Computed values

We ran r2SCAN+rVV10 on Ba$_{2}$GeTe$_{2}$Se$_{2}$ (P2$_{1}$/m) and found that its bulk elastic modulus is 30 GPa.

When the La-Pt-Zn compound LaPt$_{2}$Zn$_{4}$ (P4$_{2}$/mnm) is calculated with r²SCAN, the bulk elastic modulus is 113 GPa.

We ran r²SCAN on HfTaB$_{4}$ (hafnium tantalum boride) (P6/mmm) and found that its bulk elastic modulus is 286 GPa.

We ran r²SCAN on CsNb$_{6}$S$_{8}$ (cesium niobium sulfide) (P$\bar{3}$) and found that its bulk elastic modulus is 100 GPa.

When Er$_{3}$CuAl$_{3}$Si$_{2}$ (erbium copper aluminum silicide) (P$\bar{6}$2m) is calculated with r²SCAN, the bulk elastic modulus is 98 GPa.

When NaCl-type manganese telluride is calculated with r²SCAN, the bulk elastic modulus is 56 GPa. In experiments on MnTe (P63/mmc), the bulk modulus is 54 GPa.

When the Lu-Cu-Ga compound Lu$_{3}$Cu$_{3}$Ga$_{8}$ (Immm) is calculated with r²SCAN, the bulk elastic modulus is 98 GPa.

We ran r²SCAN on the Nb-Pt-Zn compound NbPt$_{2}$Zn (P4/mmm) and found that its bulk elastic modulus is 217 GPa.

When Mg2InTaO6 (R3) is calculated with r²SCAN, the bulk elastic modulus is 159 GPa.

We ran r²SCAN on the Ti-Zn-Al compound Ti$_{2}$Zn$_{2}$Al (Cmmm) and found that its bulk elastic modulus is 116 GPa.

When Pd$_{8}$Sn$_{2}$As (palladium tin arsenide) (P4/mmm) is calculated with r²SCAN, the bulk elastic modulus is 164 GPa.

We ran r2SCAN+rVV10 on the Ca-Al-Bi compound Ca$_{5}$Al$_{2}$Bi$_{6}$ (Pbam) and found that its bulk elastic modulus is 38 GPa.

When the Ir-Al compound Ir$_{3}$Al$_{5}$ (C2/c) is calculated with r²SCAN, the bulk elastic modulus is 171 GPa.

When SrYPd2 (P4/mmm) is calculated with r²SCAN, the bulk elastic modulus is 61 GPa.

We ran r²SCAN on the Fe-Ir compound Fe$_{4}$Ir$_{3}$ (C2/m) and found that its bulk elastic modulus is 215 GPa.

When the Hf-Al compound Hf$_{3}$Al$_{2}$ (P4$_{2}$/mnm) is calculated with r²SCAN, the bulk elastic modulus is 122 GPa.